DFT results

We ran r2SCAN+rVV10 on Li4CdGe2Te2Se5 (space group P1) and found that its volume is 25.6 Å3/atom. When B$_{2}$Ir$_{2}$Pr (space group No. 70) is calculated with r2SCAN, the formation energy is -0.82 eV atom⁻¹. We ran r2SCAN on a (001)-oriented B$_{3}$Ni$_{4}$ surface (space group No. 20) (no spin) and found that its γ$_{surf}$ is 2.19 J/m². We ran r2SCAN+rVV10 on GeKO$_{4}$Sc (space group No. 62) (no spin) and found that its density ρ is 3.85 g/cm^3 and its E$_{coh}$ is 5.53 eV atom⁻¹. We ran r2SCAN on Hf$_{3}$Mg$_{2}$N (space group No. 160) (remark: the magnetic order is undecided) and found that its max. atomic moment is 0.25 μB, its spontaneous magnetization is 0.07 T, its absolute DOS spin polarization at E$_{F}$ is 11 % and its E(lowest non-FM order) − E(FM) is 3 meV per magnetic atom. When GdNbO$_{16}$Zr$_{6}$ (space group No. 1) is calculated with r2SCAN, the density ρ is 6.10 g/cm^3 and the E$_{coh}$ is 7.38 eV atom⁻¹. When a (010)-oriented Cs$_{2}$Li$_{2}$O$_{4}$Si surface (space group No. 2) is calculated with r2SCAN, the γ$_{surf}$ is 0.35 J/m². When BaBiHf (space group No. 139) is calculated with r2SCAN+rVV10, the formation energy is -0.50 eV atom⁻¹. When LiFeGeO4 (space group Pnma) is calculated with r2SCAN+U, the density ρ is 4.50 g/cm^3 and the energy above the convex hull of competing phases is 17 meV/atom. When AsNiO$_{4}$Sb (space group No. 26) is calculated with r2SCAN+U, the density ρ is 5.28 g/cm^3 and the energy above the convex hull of competing phases is -9 meV/atom. When a (01-15)-oriented SbTe$_{2}$ surface (space group No. 166) is calculated with r2SCAN+D4, the E$_{vac}$ − E$_{F}$ is 4.64 eV. When Hg$_{7}$Pd$_{3}$ (space group No. 229) is calculated with r2SCAN, the volume is 21.9 Å3/atom. When Co$_{2}$NiSi (space group No. 119) is calculated with r2SCAN, the volume is 10.5 Å3/atom. We ran r2SCAN on Hf$_{2}$Lu$_{2}$N (space group No. 164) (remark: the magnetic order is undecided) and found that its max. atomic moment is 0.21 μB, its spontaneous magnetization is 0.12 T, its absolute DOS spin polarization at E$_{F}$ is 13 % and its E(lowest non-FM order) − E(FM) is 2 meV per magnetic atom. We ran r2SCAN+rVV10 on ClInS$_{2}$Sn (space group No. 62) and found that its incompressibility is 23 GPa. When Bi$_{2}$C$_{2}$Th$_{3}$ (space group No. 166) is calculated with r2SCAN+D4, the volume is 25.8 Å3/atom.